According to r2SCAN+rVV10, a surface O atom (bonded to 3 Al; accepting an H bond from O; 2.9 Å below the adsorbate-free surface's top heavy atom) beside intact adsorbed Si2Cl6 on a-Al2O3 (7.2 OH/nm²) (areal coverage of 0.90 per square nanometer) (remark: one small patch, and a learned potential made the glass; the surface is metastable, as it has a lower form; a bond of the surface opens) has a min. O-Al bond distance of 1.78 angstrom, a maximum O–Al bond length of 1.90 angstrom and a H···A hydrogen-bond length (accepted from O) of 1.63 angstrom.